With RPBE on rescaled r2SCAN geometries, we obtain for a free-standing (110) nanofilm (thickness 3.99 nm) of Nb (niobium) (Im$\bar{3}$m, #229) (at 300 K, for charge transport in the [001] direction in a slab of 17 atomic planes) (remark: not checked against measurements; a lower magnetic state may have been missed) a ballistic conductance per width (Fermi level shifted by -0.2 eV) of 96.4 G₀/nm, a ballistic conductance per width (Fermi level shifted by -0.1 eV) of 94.1 G₀/nm, a ballistic conductance per width (Fermi level shifted by +0.1 eV) of 82.7 G₀/nm and a ballistic conductance per width (Fermi level shifted by +0.2 eV) of 76.1 G₀/nm. Calculations on a free-standing (110) nanofilm (thickness 2.33 nm) of AlOs (Pm$\bar{3}$m, #221) (at 300 K, for charge transport in the [1$\bar{1}$0] direction in a slab of 11 atomic planes) with PBEsol on rescaled r2SCAN geometries (remark: not checked against measurements) yield a ballistic conductance per width of 28.3 G₀/nm, a ballistic conductance per cross-sectional area of 0.940 ×10¹⁵ S/m², a ratio to the bulk's ballistic conductance per area of 0.686 and a ratio to the bulk's conductivity (at the same constant relaxation time) of 0.505. With RPBE on rescaled r2SCAN geometries, we obtain for a free-standing (010) nanofilm (thickness 2.25 nm) of TiSi$_{2}$ (titanium disilicide) (Cmcm, #63) (16 atomic planes, Si termination top and bottom, bulk-truncated d$_{12}$(Si–Ti) = 1.99 Å, 300 K, I ∥ [001]) (remark: not checked against measurements) a ballistic conductance per width (Fermi level shifted by -0.2 eV) of 14.2 G₀/nm, a ballistic conductance per width (Fermi level shifted by -0.1 eV) of 13.7 G₀/nm, a ballistic conductance per width (Fermi level shifted by +0.1 eV) of 13.1 G₀/nm and a ballistic conductance per width (Fermi level shifted by +0.2 eV) of 12.8 G₀/nm. Calculations on a free-standing (001) nanofilm (thickness 1.99 nm) of HfAl$_{3}$ (I4/mmm, #139) (D0₂₂ structure, 9 atomic layers, Al-terminated on both faces, 300 K, current along [010]) with PBEsol on rescaled r2SCAN geometries (remark: not checked against measurements) yield a ballistic conductance per width of 10.8 G₀/nm, a ballistic conductance per cross-sectional area of 0.422 ×10¹⁵ S/m², a ratio to the bulk's ballistic conductance per area of 0.810 and a ratio to the bulk's conductivity (at the same constant relaxation time) of 0.617. With RPBE on rescaled r2SCAN geometries, we obtain for a free-standing 1.28 nm thick (100) film of NiSi (Pnma) (20 atomic layers, both faces Si-terminated and cut 0.87 Å above the next Ni layer, with 5.4 Cl atoms/nm² adsorbed in an ordered layer on the top face, 300 K, current along [001]) (remark: not checked against measurements) a ballistic conductance per width of 4.52 G₀/nm, a ballistic conductance per cross-sectional area of 0.270 ×10¹⁵ S/m², a ratio to the bulk's ballistic conductance per area of 0.550, a ratio to the bulk's conductivity (at the same constant relaxation time) of 0.274 and a ratio to the clean film's ballistic conductance (along the same crystal direction) of 0.737. With DFT (r2SCAN), we obtain for a free-standing (0001) nanofilm (thickness 1.08 nm) of Os (osmium) (P6$_{3}$/mmc, #194) (slab of 5 atomic layers, ordered O adlayer (7.7 atoms/nm²) on the top surface, 300 K, transport along [1$\bar{1}$00]) (remark: not checked against measurements) a ballistic conductance per width (Fermi level shifted by -0.2 eV) of 16.4 G₀/nm, a ballistic conductance per width (Fermi level shifted by -0.1 eV) of 16.8 G₀/nm, a ballistic conductance per width (Fermi level shifted by +0.1 eV) of 16.7 G₀/nm and a ballistic conductance per width (Fermi level shifted by +0.2 eV) of 17.1 G₀/nm. With RPBE on rescaled r2SCAN geometries, we obtain for a free-standing (110) nanofilm (thickness 1.14 nm) of WSi$_{2}$ (tungsten disilicide) (I4/mmm, #139) (slab of 5 atomic layers, ordered N adlayer (5.6 atoms/nm²) on the top surface, 300 K, transport along [1$\bar{1}$$\bar{1}$]) (remark: not checked against measurements) a ballistic conductance per width (Fermi level shifted by -0.2 eV) of 7.43 G₀/nm, a ballistic conductance per width (Fermi level shifted by -0.1 eV) of 6.56 G₀/nm, a ballistic conductance per width (Fermi level shifted by +0.1 eV) of 6.03 G₀/nm and a ballistic conductance per width (Fermi level shifted by +0.2 eV) of 5.17 G₀/nm. Calculations on a free-standing (10$\bar{1}$0) nanofilm (thickness 3 nm) of Al$_{3}$Pd$_{2}$ (P$\bar{3}$m1, #164) (25-atomic-layer slab, Al termination on both surfaces, 300 K, current ∥ [0001]) with RPBE on rescaled r2SCAN geometries (remark: not checked against measurements) yield a ballistic conductance per width of 13.3 G₀/nm, a ballistic conductance per cross-sectional area of 0.338 ×10¹⁵ S/m², a ratio to the bulk's ballistic conductance per area of 0.742 and a ratio to the bulk's conductivity (at the same constant relaxation time) of 0.689. Calculations on a free-standing 0.18 nm thick (100) film of Mo3Si (Pm-3n) (1 atomic layer, both faces Mo/Si-terminated, 300 K, current along the more conductive in-plane <100> axis) with PBEsol + non-self-consistent spin-orbit coupling on rescaled r2SCAN geometries (remark: not checked against measurements; partly reconstructed from the ideal cut; functionals differ widely on its moments; very sensitive to the Fermi level) yield a ballistic conductance per width of 1.09 G₀/nm, a ballistic conductance per cross-sectional area of 0.465 ×10¹⁵ S/m², a ratio to the bulk's ballistic conductance per area of 0.577 and a ratio to the bulk's conductivity (at the same constant relaxation time) of 0.507. Calculations on a free-standing (0001) nanofilm (thickness 1.3 nm) of TaN (tantalum nitride) (P$\bar{6}$m2, #187) (9 atomic layers, Ta-terminated on both sides, ordered N adlayer of 6.7 atoms/nm² on the top surface, T = 300 K, transport along [1$\bar{1}$00]) with PBEsol + non-self-consistent spin-orbit coupling on rescaled r2SCAN geometries (remark: not checked against measurements; a slightly lower magnetic state may exist) yield a ballistic conductance per width (Fermi level shifted by -0.2 eV) of 8.35 G₀/nm, a ballistic conductance per width (Fermi level shifted by -0.1 eV) of 7.63 G₀/nm, a ballistic conductance per width (Fermi level shifted by +0.1 eV) of 6.20 G₀/nm and a ballistic conductance per width (Fermi level shifted by +0.2 eV) of 6.00 G₀/nm. Calculations on a free-standing (001) nanofilm (thickness 0.57 nm) of TaP (tantalum phosphide) (I4$_{1}$md, #109) (asymmetric slab of 4 atomic layers, ordered O adlayer (9 atoms/nm²) on the Ta-terminated top surface, 300 K, transport along the higher-conductivity in-plane <100> direction) with PBEsol + non-self-consistent spin-orbit coupling on rescaled r2SCAN geometries (remark: not checked against measurements) yield a ballistic conductance per width of 4.19 G₀/nm, a ballistic conductance per cross-sectional area of 0.573 ×10¹⁵ S/m², a ratio to the bulk's ballistic conductance per area of 16.0 and a ratio to the bulk's conductivity (at the same constant relaxation time) of 21.4. Calculations on a free-standing (111) nanofilm (thickness 1.19 nm) of Au (gold) (Fm$\bar{3}$m, #225) (slab of 5 atomic layers, ordered H adlayer (6.8 atoms/nm²) on the top surface, 300 K, transport along [1$\bar{2}$1]) with RPBE on rescaled r2SCAN geometries (remark: not checked against measurements) yield a ballistic conductance per width of 9.96 G₀/nm, a ballistic conductance per cross-sectional area of 0.637 ×10¹⁵ S/m², a ratio to the bulk's ballistic conductance per area of 0.761, a ratio to the bulk's conductivity (at the same constant relaxation time) of 0.580 and a ratio to the clean film's ballistic conductance (along the same crystal direction) of 0.760. Calculations on a free-standing (101) nanofilm (thickness 1.13 nm) of Al$_{3}$Ti (titanium trialuminide) (I4/mmm, #139) (D0_22, 13-layer slab, both surfaces Al-terminated, cleavage plane 0.87 Å above the next Al plane, T = 300 K, transport along [010]) with DFT (r2SCAN) (remark: not checked against measurements) yield a ballistic conductance per width of 6.25 G₀/nm, a ballistic conductance per cross-sectional area of 0.427 ×10¹⁵ S/m², a ratio to the bulk's ballistic conductance per area of 0.774 and a ratio to the bulk's conductivity (at the same constant relaxation time) of 0.631. With DFT (r2SCAN), we obtain for a free-standing (111) nanofilm (thickness 0.76 nm) of CoSi (cobalt monosilicide) (P2$_{1}$3, #198) (12 atomic layers, inequivalent faces, top face Co-terminated and cut 0.71 Å above the next Si layer, ordered Cl overlayer of 3 atoms/nm² on the top face, T = 300 K, transport along [10$\bar{1}$]) (remark: not checked against measurements; magnetic here, unlike the bulk, perhaps spuriously; functionals differ widely on its moments) a ballistic conductance per width of 1.66 G₀/nm, a ballistic conductance per cross-sectional area of 0.170 ×10¹⁵ S/m², a ratio to the bulk's ballistic conductance per area of 2.58, a ratio to the bulk's conductivity (at the same constant relaxation time) of 3.47, a share of the ballistic conductance in the majority spin channel of 98 % and a ratio to the clean film's ballistic conductance (along the same crystal direction) of 0.927. With DFT (PBEsol), we obtain for a free-standing 1.13 nm thick (111) film of Pt (Fm-3m) (5 atomic layers, with 7.5 H atoms/nm² adsorbed in an ordered layer on the top face, 300 K, current along [10-1]) (remark: not checked against measurements) a ballistic conductance per width (Fermi level shifted by -0.2 eV) of 24.8 G₀/nm, a ballistic conductance per width (Fermi level shifted by -0.1 eV) of 26.6 G₀/nm, a ballistic conductance per width (Fermi level shifted by +0.1 eV) of 19.7 G₀/nm and a ballistic conductance per width (Fermi level shifted by +0.2 eV) of 17.5 G₀/nm. Calculations on a free-standing (101) nanofilm (thickness 1.65 nm) of Pt$_{2}$Si (diplatinum silicide) (I4/mmm, #139) (15 atomic planes, Pt termination top and bottom, bulk-truncated d$_{12}$(Pt–Si) = 0.82 Å, 300 K, I ∥ [1$\bar{1}$$\bar{1}$]) with PBEsol + non-self-consistent spin-orbit coupling on rescaled r2SCAN geometries (remark: not checked against measurements) yield a ballistic conductance per width (Fermi level shifted by -0.2 eV) of 9.80 G₀/nm, a ballistic conductance per width (Fermi level shifted by -0.1 eV) of 10.5 G₀/nm, a ballistic conductance per width (Fermi level shifted by +0.1 eV) of 10.4 G₀/nm and a ballistic conductance per width (Fermi level shifted by +0.2 eV) of 10.1 G₀/nm. Calculations on a free-standing 1.93 nm thick (111) film of TaC (Fm-3m) (15 atomic layers, both faces Ta-terminated, 300 K, current along [1-21]) with PBEsol + non-self-consistent spin-orbit coupling on rescaled r2SCAN geometries (remark: not checked against measurements) yield a ballistic conductance per width (Fermi level shifted by -0.2 eV) of 13.6 G₀/nm, a ballistic conductance per width (Fermi level shifted by -0.1 eV) of 13.9 G₀/nm, a ballistic conductance per width (Fermi level shifted by +0.1 eV) of 11.7 G₀/nm and a ballistic conductance per width (Fermi level shifted by +0.2 eV) of 12.6 G₀/nm. With PBEsol on rescaled r2SCAN geometries, we obtain for a free-standing (110) nanofilm (thickness 1.14 nm) of Cu (copper) (Fm$\bar{3}$m, #225) (slab of 9 atomic layers, ordered N adlayer (5.5 atoms/nm²) on the top surface, 300 K, transport along [001]) (remark: not checked against measurements) a ballistic conductance per width of 8.67 G₀/nm, a ballistic conductance per cross-sectional area of 0.593 ×10¹⁵ S/m², a ratio to the bulk's ballistic conductance per area of 0.530, a ratio to the bulk's conductivity (at the same constant relaxation time) of 0.310 and a ratio to the clean film's ballistic conductance (along the same crystal direction) of 0.611. With PBEsol + non-self-consistent spin-orbit coupling on rescaled r2SCAN geometries, we obtain for a free-standing (11$\bar{2}$0) nanofilm (thickness 1.13 nm) of MoP (molybdenum phosphide) (P$\bar{6}$m2, #187) (slab of 7 atomic layers, ordered F adlayer (5.6 atoms/nm²) on the top surface, 300 K, transport along [1$\bar{1}$00]) (remark: not checked against measurements; functionals differ widely on its moments) a ballistic conductance per width (Fermi level shifted by -0.2 eV) of 3.88 G₀/nm, a ballistic conductance per width (Fermi level shifted by -0.1 eV) of 2.78 G₀/nm, a ballistic conductance per width (Fermi level shifted by +0.1 eV) of 3.64 G₀/nm and a ballistic conductance per width (Fermi level shifted by +0.2 eV) of 3.22 G₀/nm. Calculations on a free-standing (110) nanofilm (thickness 3.95 nm) of OsSi (osmium monosilicide) (Pm$\bar{3}$m, #221) (at 300 K, for charge transport in the [001] direction in a slab of 19 atomic planes) with RPBE on rescaled r2SCAN geometries (remark: not checked against measurements) yield a ballistic conductance per width (Fermi level shifted by -0.2 eV) of 28.2 G₀/nm, a ballistic conductance per width (Fermi level shifted by -0.1 eV) of 26.4 G₀/nm, a ballistic conductance per width (Fermi level shifted by +0.1 eV) of 25.7 G₀/nm and a ballistic conductance per width (Fermi level shifted by +0.2 eV) of 26.1 G₀/nm. With PBEsol on rescaled r2SCAN geometries, we obtain for a free-standing (111) nanofilm (thickness 1.73 nm) of AuAl$_{2}$ (purple plague) (Fm$\bar{3}$m, #225) (15 atomic planes, Al termination top and bottom, bulk-truncated d$_{12}$(Al–Au) = 0.87 Å, 300 K, I ∥ [1$\bar{2}$1]) (remark: not checked against measurements) a ballistic conductance per width (Fermi level shifted by -0.2 eV) of 14.1 G₀/nm, a ballistic conductance per width (Fermi level shifted by -0.1 eV) of 14.6 G₀/nm, a ballistic conductance per width (Fermi level shifted by +0.1 eV) of 14.1 G₀/nm and a ballistic conductance per width (Fermi level shifted by +0.2 eV) of 13.1 G₀/nm. With PBEsol + non-self-consistent spin-orbit coupling on rescaled r2SCAN geometries, we obtain for a free-standing (0001) nanofilm (thickness 1.28 nm) of WC (tungsten carbide) (P$\bar{6}$m2, #187) (9 atomic layers, W-terminated on both sides, ordered O adlayer of 6.8 atoms/nm² on the top surface, T = 300 K, transport along [1$\bar{1}$00]) (remark: not checked against measurements) a ballistic conductance per width (Fermi level shifted by -0.2 eV) of 6.18 G₀/nm, a ballistic conductance per width (Fermi level shifted by -0.1 eV) of 6.01 G₀/nm, a ballistic conductance per width (Fermi level shifted by +0.1 eV) of 5.81 G₀/nm and a ballistic conductance per width (Fermi level shifted by +0.2 eV) of 6.16 G₀/nm. Calculations on a free-standing (101) nanofilm (thickness 1.17 nm) of Ta$_{2}$Si (ditantalum silicide) (I4/mcm, #140) (18 atomic planes, Ta termination top and bottom, bulk-truncated d$_{12}$(Ta–Si) = 0.34 Å, 300 K, I ∥ [1$\bar{1}$$\bar{1}$]) with PBEsol + non-self-consistent spin-orbit coupling on rescaled r2SCAN geometries (remark: not checked against measurements) yield a ballistic conductance per width of 3.48 G₀/nm, a ballistic conductance per cross-sectional area of 0.231 ×10¹⁵ S/m², a ratio to the bulk's ballistic conductance per area of 0.782 and a ratio to the bulk's conductivity (at the same constant relaxation time) of 0.325. Calculations on a free-standing (100) nanofilm (thickness 1.18 nm) of AlMo$_{3}$ (Pm$\bar{3}$n, #223) (9-layer slab, Al/Mo-terminated on both sides, transport along the lower-conductivity in-plane <100> direction at 300 K) with PBEsol on rescaled r2SCAN geometries (remark: not checked against measurements) yield a ballistic conductance per width (Fermi level shifted by -0.2 eV) of 9.56 G₀/nm, a ballistic conductance per width (Fermi level shifted by -0.1 eV) of 9.29 G₀/nm, a ballistic conductance per width (Fermi level shifted by +0.1 eV) of 8.71 G₀/nm and a ballistic conductance per width (Fermi level shifted by +0.2 eV) of 9.11 G₀/nm. Calculations on a free-standing (110) nanofilm (thickness 2.29 nm) of PtAl$_{2}$ (platinum dialuminide) (Fm$\bar{3}$m, #225) (at 300 K, for charge transport in the [1$\bar{1}$0] direction in a slab of 11 atomic planes) with PBEsol + non-self-consistent spin-orbit coupling on rescaled r2SCAN geometries (remark: not checked against measurements) yield a ballistic conductance per width (Fermi level shifted by -0.2 eV) of 18.3 G₀/nm, a ballistic conductance per width (Fermi level shifted by -0.1 eV) of 18.3 G₀/nm, a ballistic conductance per width (Fermi level shifted by +0.1 eV) of 18.9 G₀/nm and a ballistic conductance per width (Fermi level shifted by +0.2 eV) of 18.6 G₀/nm. Calculations on a free-standing (10$\bar{1}$0) nanofilm (thickness 0.78 nm) of TaSi$_{2}$ (tantalum disilicide) (P6$_{2}$22, #180) (11-layer slab, Si-terminated on both sides, outermost Si–Si interlayer spacing 0.66 Å before relaxation, transport along [0001] at 300 K) with DFT (r2SCAN) (remark: not checked against measurements) yield a ballistic conductance per width (Fermi level shifted by -0.2 eV) of 5.00 G₀/nm, a ballistic conductance per width (Fermi level shifted by -0.1 eV) of 3.61 G₀/nm, a ballistic conductance per width (Fermi level shifted by +0.1 eV) of 3.57 G₀/nm and a ballistic conductance per width (Fermi level shifted by +0.2 eV) of 3.27 G₀/nm. Calculations on a free-standing 1.53 nm thick (111) film of Al2Sc (Fd-3m) (13 atomic layers, both faces Al-terminated and cut 1.64 Å above the next Sc layer, 300 K, current along [1-21]) with RPBE on rescaled r2SCAN geometries (remark: not checked against measurements) yield a ballistic conductance per width (Fermi level shifted by -0.2 eV) of 10.5 G₀/nm, a ballistic conductance per width (Fermi level shifted by -0.1 eV) of 9.11 G₀/nm, a ballistic conductance per width (Fermi level shifted by +0.1 eV) of 7.93 G₀/nm and a ballistic conductance per width (Fermi level shifted by +0.2 eV) of 6.50 G₀/nm. With DFT (r2SCAN), we obtain for a free-standing 0.46 nm thick (0001) film of Ti (P63/mmc) (2 atomic layers, 300 K, current along [1-100]) (remark: not checked against measurements; magnetic here, unlike the bulk, perhaps spuriously) a ballistic conductance per width of 2.52 G₀/nm, a ballistic conductance per cross-sectional area of 0.420 ×10¹⁵ S/m², a ratio to the bulk's ballistic conductance per area of 0.707, a ratio to the bulk's conductivity (at the same constant relaxation time) of 0.651 and a share of the ballistic conductance in the better-conducting spin channel of 50 %.